Computed values

AuAl2 [Fm-3m, No. 225], vacancy-mediated silver diffusion, Al-site substitutional–vacancy pair, vacancy also on the Al site / PBEsol on r2SCAN geometries (remark: not checked against measurements) / solute–vacancy binding energy (positive = attractive): 0.08 eV
V2AlC [P6_3/mmc, No. 194], vacancy-mediated chromium diffusion, Al-site substitutional–vacancy pair, vacancy also on the Al site / optB86b-vdW on r2SCAN geometries (remark: not checked against measurements) / solute–vacancy binding energy (positive = attractive): -0.03 eV
PtAl2 [Fm-3m, No. 225], vacancy-mediated beryllium diffusion, Al-site substitutional–vacancy pair, vacancy also on the Al site / optB86b-vdW on r2SCAN geometries (remark: not checked against measurements) / solute–vacancy binding energy (positive = attractive): 0.01 eV
HfB2 [P6/mmm, No. 191], vacancy-mediated lanthanum diffusion, Hf-site substitutional–vacancy pair, vacancy also on the Hf site / PBEsol on r2SCAN geometries (remark: not checked against measurements; may not be converged with the cell's size) / solute–vacancy binding energy (positive = attractive): -0.06 eV
WC [P-6m2, No. 187], vacancy-mediated beryllium diffusion, W-site substitutional–vacancy pair, vacancy also on the W site / optB86b-vdW on r2SCAN geometries (remark: not checked against measurements; may not be converged with the cell's size; the host rearranges differently round the pair and the lone vacancy) / solute–vacancy binding energy (positive = attractive): 0.99 eV
TaN [P-6m2, No. 187], vacancy-mediated hafnium diffusion, Ta-site substitutional–vacancy pair, vacancy also on the Ta site / PBEsol on r2SCAN geometries (remark: not checked against measurements) / solute–vacancy binding energy (positive = attractive): 0.28 eV
Ru2Al3 [I4/mmm], Fe migration by the vacancy mechanism, on Ru's site, paired with a vacancy of Ru / RPBE on r2SCAN geometries (remark: not checked against measurements) / solute–vacancy binding energy (positive = attractive): 0.18 eV
Pd2Si [P-62m], Ag migration by the vacancy mechanism, on Pd's site, paired with a vacancy of Pd / optB86b-vdW on r2SCAN geometries (remark: not checked against measurements) / solute–vacancy binding energy (positive = attractive): 0.09 eV
IrSi [Pnma, No. 62], vacancy-mediated copper diffusion, at an Ir lattice site with a paired Ir vacancy, cell axes ordered b < a < c / optB86b-vdW on r2SCAN geometries (remark: not checked against measurements) / solute–vacancy binding energy (positive = attractive): 0.03 eV
IrAl [Pm-3m], Na migration by the vacancy mechanism, on Al's site, paired with a vacancy of Al / DFT (r2SCAN) (remark: not checked against measurements; the ideal crystal is unstable in this method; may not be converged with the cell's size) / solute–vacancy binding energy (positive = attractive): -0.34 eV
ZrB2 [P6/mmm, No. 191], vacancy-mediated titanium diffusion, Zr-site substitutional–vacancy pair, vacancy also on the Zr site / RPBE on r2SCAN geometries (remark: not checked against measurements; may not be converged with the cell's size) / solute–vacancy binding energy (positive = attractive): 0.05 eV
RuTi [Pm-3m, No. 221], vacancy-mediated calcium diffusion, Ti-site substitutional–vacancy pair, vacancy also on the Ti site / PBEsol on r2SCAN geometries (remark: not checked against measurements; may not be converged with the cell's size) / solute–vacancy binding energy (positive = attractive): -0.12 eV
VN [P-6m2], Pd migration by the vacancy mechanism, on V's site, paired with a vacancy of V / RPBE on r2SCAN geometries (remark: not checked against measurements; a structure wasn't relaxed in its final electronic state) / solute–vacancy binding energy (positive = attractive): 0.76 eV
Mo3Si [Pm-3n, No. 223], vacancy-mediated ruthenium diffusion, Mo-site substitutional–vacancy pair, vacancy also on the Mo site / PBEsol on r2SCAN geometries (remark: not checked against measurements) / solute–vacancy binding energy (positive = attractive): 0.44 eV
Ni2Al3 [P-3m1, No. 164], vacancy-mediated zinc diffusion, Ni-site substitutional–vacancy pair, vacancy also on the Ni site / DFT (r2SCAN) (remark: not checked against measurements) / solute–vacancy binding energy (positive = attractive): 0.11 eV
OsAl [Pm-3m, No. 221], vacancy-mediated tantalum diffusion, Al-site substitutional–vacancy pair, vacancy also on the Al site / PBEsol on r2SCAN geometries (remark: not checked against measurements; in the lowest pair an atom of Os has filled the Al vacancy and left its own site empty) / solute–vacancy binding energy (positive = attractive): 0.02 eV
WSi2 [I4/mmm, No. 139], vacancy-mediated osmium diffusion, W-site substitutional–vacancy pair, vacancy also on the W site / RPBE on r2SCAN geometries (remark: not checked against measurements; may not be converged with the cell's size) / solute–vacancy binding energy (positive = attractive): 0.26 eV
HfC [Fm-3m, No. 225], vacancy-mediated molybdenum diffusion, Hf-site substitutional–vacancy pair, vacancy also on the Hf site / RPBE on r2SCAN geometries (remark: not checked against measurements) / solute–vacancy binding energy (positive = attractive): 0.79 eV
Ta2AlC [P6_3/mmc, No. 194], vacancy-mediated niobium diffusion, Al-site substitutional–vacancy pair, vacancy also on the Al site / optB86b-vdW on r2SCAN geometries (remark: not checked against measurements) / solute–vacancy binding energy (positive = attractive): -0.06 eV
TaSi2 [P6222], Pd migration by the vacancy mechanism, on Ta's site, paired with a vacancy of Ta / PBEsol on r2SCAN geometries (remark: not checked against measurements) / solute–vacancy binding energy (positive = attractive): 0.14 eV
Ti2CN [I4_1/amd, No. 141], vacancy-mediated bismuth diffusion, ordered-alloy cell, substitutional defect at Ti as a complex with a Ti monovacancy / optB86b-vdW on r2SCAN geometries (remark: not checked against measurements) / solute–vacancy binding energy (positive = attractive): 0.39 eV
ScAl [Pm-3m, No. 221], vacancy-mediated tungsten diffusion, begun from W on an Sc site and an Sc vacancy, lowest pair configuration with W relocated to an Al site / PBEsol on r2SCAN geometries (remark: not checked against measurements; the host rearranges differently round the pair and the lone vacancy) / solute–vacancy binding energy (positive = attractive): 0.72 eV
NbB2 [P6/mmm, No. 191], vacancy-mediated platinum diffusion, Nb-site substitutional–vacancy pair, vacancy also on the Nb site / RPBE on r2SCAN geometries (remark: not checked against measurements) / solute–vacancy binding energy (positive = attractive): 0.51 eV
V2N [P-31m, No. 162], vacancy-mediated hafnium diffusion, V-site substitutional–vacancy pair, vacancy also on the V site / optB86b-vdW on r2SCAN geometries (remark: not checked against measurements) / solute–vacancy binding energy (positive = attractive): 0.24 eV
TaB2 [P6/mmm, No. 191], vacancy-mediated rhenium diffusion, Ta-site substitutional–vacancy pair, vacancy also on the Ta site / PBEsol on r2SCAN geometries (remark: not checked against measurements) / solute–vacancy binding energy (positive = attractive): 0.10 eV
Ti2AlC [P6_3/mmc, No. 194], vacancy-mediated antimony diffusion, Al-site substitutional–vacancy pair, vacancy also on the Al site / PBEsol on r2SCAN geometries (remark: not checked against measurements) / solute–vacancy binding energy (positive = attractive): 0.21 eV
Nb2N [P-31m], Y migration by the vacancy mechanism, on Nb's site, paired with a vacancy of Nb / PBEsol on r2SCAN geometries (remark: not checked against measurements) / solute–vacancy binding energy (positive = attractive): 0.16 eV
ZrC [Fm-3m], Ag migration by the vacancy mechanism, on C's site, paired with a vacancy of C / optB86b-vdW on r2SCAN geometries (remark: not checked against measurements) / solute–vacancy binding energy (positive = attractive): 0.14 eV
RuAl [Pm-3m, No. 221], vacancy-mediated rhenium diffusion, begun from Re on an Ru site and an Ru vacancy, lowest pair configuration with Re relocated to an Al site / RPBE on r2SCAN geometries (remark: not checked against measurements; the host rearranges differently round the pair and the lone vacancy) / solute–vacancy binding energy (positive = attractive): 0.15 eV
NbC [Fm-3m, No. 225], vacancy-mediated gold diffusion, C-site substitutional–vacancy pair, vacancy also on the C site / optB86b-vdW on r2SCAN geometries (remark: not checked against measurements) / solute–vacancy binding energy (positive = attractive): 0.01 eV
MoC [P-6m2, No. 187], vacancy-mediated rhodium diffusion, C-site substitutional–vacancy pair, vacancy also on the C site / PBEsol on r2SCAN geometries (remark: not checked against measurements; the host rearranges differently round the pair and the lone vacancy) / solute–vacancy binding energy (positive = attractive): 1.08 eV
RhAl [Pm-3m, No. 221], vacancy-mediated osmium diffusion, begun from Os on an Al site and an Al vacancy, lowest pair configuration with Os relocated to an Rh site / PBEsol on r2SCAN geometries (remark: not checked against measurements; the host rearranges differently round the pair and the lone vacancy) / solute–vacancy binding energy (positive = attractive): 0.65 eV